DFT results

TiIr (Cmcm, orthorhombic), 193Ir Mössbauer effect by r2SCAN → electric quadrupole splitting at the iridium nucleus 0.60 mm/s, zz component of the Ir electric-field-gradient tensor in its principal axis system 3.90 ×10²¹ V/m², electric field gradient asymmetry η at the iridium nucleus 0.13
Au₄Al (I4/m, tetragonal), 197Au Mössbauer effect by r2SCAN → electric quadrupole splitting at the gold nucleus 0.34 mm/s, zz component of the Au electric-field-gradient tensor in its principal axis system 2.80 ×10²¹ V/m², electric field gradient asymmetry η at the gold nucleus 0.93
AgPtIrO₆ (P3̄1c, trigonal), 193Ir Mössbauer effect by r2SCAN → electric quadrupole splitting at the iridium nucleus 1.27 mm/s, zz component of the Ir electric-field-gradient tensor in its principal axis system 8.22 ×10²¹ V/m², electric field gradient asymmetry η at the iridium nucleus 0.14
La3IrSb (Pnma), 193Ir Mössbauer spectrum by r2SCAN+rVV10 → electric quadrupole splitting at the iridium nucleus 7.28 mm/s, zz component of the Ir electric-field-gradient tensor in its principal axis system 47.2 ×10²¹ V/m², electric field gradient asymmetry η at the iridium nucleus 0.08
CoIr (Pnma, orthorhombic), 193Ir Mössbauer effect by r2SCAN → electric quadrupole splitting at the iridium nucleus 0.45 mm/s, zz component of the Ir electric-field-gradient tensor in its principal axis system 2.88 ×10²¹ V/m², electric field gradient asymmetry η at the iridium nucleus 0.14
RbAuI2 (R-3m), 197Au Mössbauer spectrum by r2SCAN+rVV10 → electric quadrupole splitting at the gold nucleus -4.13 mm/s, zz component of the Au electric-field-gradient tensor in its principal axis system -38.9 ×10²¹ V/m², electric field gradient asymmetry η at the gold nucleus 0.00
Cu₂AuSi (Pnma, orthorhombic), 197Au Mössbauer effect by r2SCAN → electric quadrupole splitting at the gold nucleus -1.72 mm/s, zz component of the Au electric-field-gradient tensor in its principal axis system -15.3 ×10²¹ V/m², electric field gradient asymmetry η at the gold nucleus 0.60
La₂Ir₂AsPO₂ (P4mm, tetragonal), 193Ir Mössbauer effect by r2SCAN → electric quadrupole splitting at the iridium nucleus -0.73 mm/s, zz component of the Ir electric-field-gradient tensor in its principal axis system -4.76 ×10²¹ V/m², electric field gradient asymmetry η at the iridium nucleus 0.06
Ba2IrInN (P4/mmm), 193Ir Mössbauer spectrum by r2SCAN+rVV10 → electric quadrupole splitting at the iridium nucleus -9.04 mm/s, zz component of the Ir electric-field-gradient tensor in its principal axis system -58.6 ×10²¹ V/m², electric field gradient asymmetry η at the iridium nucleus 0.00
ScRhCuAu (Pmmm), 197Au Mössbauer spectrum by r2SCAN → electric quadrupole splitting at the gold nucleus 2.00 mm/s, zz component of the Au electric-field-gradient tensor in its principal axis system 18.6 ×10²¹ V/m², electric field gradient asymmetry η at the gold nucleus 0.28
Rh₂AuAl₃ (P4/mmm, tetragonal), 197Au Mössbauer effect by r2SCAN → electric quadrupole splitting at the gold nucleus 0.65 mm/s, zz component of the Au electric-field-gradient tensor in its principal axis system 6.15 ×10²¹ V/m², electric field gradient asymmetry η at the gold nucleus 0.00
Cu₅Au₂Si (I4/mmm, tetragonal), 197Au Mössbauer effect by r2SCAN → electric quadrupole splitting at the gold nucleus 0.32 mm/s, zz component of the Au electric-field-gradient tensor in its principal axis system 3.05 ×10²¹ V/m², electric field gradient asymmetry η at the gold nucleus 0.00